Computed values

- tetragonal SrPd2GeP in I4mm, Pt replacing Pd (Pt_Pd), 1 out of 10: vdW-DF3-opt2 (remark: doubtful: it includes the strain energy of another functional's geometry) ΔE_sub 0.02 eV
- cubic Sr3InO in Pm-3m, Cd replacing In (Cd_In), 1 out of 8: DFT-r2SCAN (remark: doubtful) ΔE_sub 0.88 eV
- monoclinic Sc4NS in C2/m, C replacing S (C_S), 1 out of 6: DFT-HSE06 ΔE_sub 2.09 eV
- monoclinic K2Li2RhO4 in C2/m, F replacing O (F_O) (3-fold site), 1 out of 16: r²SCAN+D3(BJ) (remark: doubtful: it includes the strain energy of another functional's geometry) ΔE_sub -1.46 eV
- orthorhombic CaCu2As2 in Cmme, Co replacing Cu (Co_Cu) (5-fold site), 1 out of 12: DFT-HSE06 ΔE_sub 0.45 eV
- trigonal WTi2SiC4 in P3m1, Ta replacing W (Ta_W), 1 out of 4: DFT-PBEsol ΔE_sub -1.24 eV
- L12 VRh3, Ti replacing vanadium (Ti_V), 1 out of 8: DFT-HSE06 ΔE_sub -1.33 eV
- tetragonal Hf2NbCN2 in I4mm, Ti replacing Hf (Ti_Hf) (next to 4 C and 2 N), 1 out of 10: DFT-r2SCAN ΔE_sub -0.02 eV
- rhombohedral Sc2ZnO4 in R3m, S replacing O (S_O) (site 2 of 4), 1 out of 16: DFT-r2SCAN ΔE_sub 3.60 eV
- monoclinic Pb5S2SeTe2 in C2, Br replacing S (Br_S) (site 1 of 2), 1 out of 6: DFT-HSE06 (remark: doubtful: it includes the strain energy of another functional's geometry) ΔE_sub 0.02 eV
- CdZn7S8 in Pm, Se substituting for S (site 6 of 8), 1 in 16: DFT-PBEsol ΔE_sub 0.40 eV
- tetragonal SnGe5 in P-4m2, P replacing Ge (P_Ge) (site 3 of 6), 1 out of 20: DFT-PBEsol ΔE_sub 0.47 eV